Calculated properties

HSE06 with spin–orbit coupling run on La2Pt2O7 (Fd-3m, cubic), free holes (remark: The holes are so heavy that they may hop rather than move in bands, which the calculation assumes) finished: highest power factor over relaxation time (300 K) = 9.7 ×10¹⁰ W/(m K² s), highest power factor over relaxation time (600 K) = 15 ×10¹⁰ W/(m K² s), highest power factor over relaxation time (900 K) = 18 ×10¹⁰ W/(m K² s)